First-principles data

crystal, space group, case, method, remark, surface energy σ [J/m^2]
GaAl3N4, "Cm, No. 8", "(010) surface plane, 7.8-Å-thick slab", DFT-PBEsol, -, 2.29
chalcopyrite-type ZnSnSb2, -, "(110) surface plane, 4.4-Å-thick slab", optB88-vdW, doubtful: it includes the strain energy of another functional's geometry, 0.53
W2CoNi, "Pmmm, No. 47", "(110) surface plane, 4.3-Å-thick slab", DFT-PBE, -, 2.46
GaAl2As3, "I-4m2, No. 119", "(100) surface plane, 10.1-Å-thick slab", r2SCAN+D3(BJ), doubtful: it includes the strain energy of another functional's geometry, 0.96
TiMoSi2, "P21/m, No. 11", "(010) surface plane, 6.0-Å-thick slab", DFT-PBE, doubtful: it includes the strain energy of another functional's geometry, 2.05
Cu3Ga, "P63/mmc, No. 194", "(0001) surface plane, 8.5-Å-thick slab", PW91, -, 1.35
BaCa2Sb2, "P-3m1, No. 164", "(11-20) surface plane, 5.1-Å-thick slab", DFT-PBEsol, doubtful: it includes the strain energy of another functional's geometry, 0.65
SnPbSSe, P3m1, "(11-20) surface, 4.1 Å film", DFT-PBEsol, -, 0.23
cubic BAs, F-43m, "(110) surface, 8.5 Å film", DFT (LDA), -, 1.89
AlTaN2O, "Cc, No. 9", "(010) surface plane, 12.2-Å-thick slab", MACE-MPA-0+D3(BJ) (machine-learned potential), -, 1.61
Ti3CN2, "P-3m1, No. 164", "(10-10) surface plane, 5.2-Å-thick slab", PET-OMat-S (machine-learned potential), -, 3.00
GaAlNP, "P3m1, No. 156", "(11-20) surface plane, 8.9-Å-thick slab", RPBE, doubtful: it includes the strain energy of another functional's geometry, 0.34